Formula	Space group	Functional	Lead of parallel spins with both orders on one structure [meV per magnetic atom]	Change of the lead of parallel spins for each 1% more volume [meV per magnetic atom]	Size of the moments with parallel spins over that in the opposed order	Excess volume of parallel spins over the opposed order [%]
NiRh4Si2	R-3m	r²SCAN	28.7	1.41	1.32	0.11
FeCo₄Ni₄	I4/mmm	r²SCAN	139.3	-0.69	1.20	-0.48